First-principles data

Calculations on Ta located at the Σ5 (001) twist grain boundary of fcc Ir (substituted for the most compressed Ir atom, one solute atom per 0.74 nm² of grain boundary) with r²SCAN (remark: this method missed its lab check) yield a segregation energy from substitutional solution in bulk iridium (negative when the solute is bound) of 0.16 eV.